InGaZnO4 in the amorphous phase, O atom (bonded to 2 Ga and 1 Zn; 2.71 Å from the defect) at an O vacancy (charge 0; the missing O was bonded to 1 Ga and 3 Zn; nearest metals Ga at 1.5 Å, Zn at 1.5 Å, Zn at 2.6 Å, Zn at 2.7 Å and Ga at 3.6 Å); HSE06 on r2SCAN geometries (remark: such values missed their lab check; a learned potential made the glass); ¹⁷O quadrupolar coupling constant C_Q: 5.94 MHz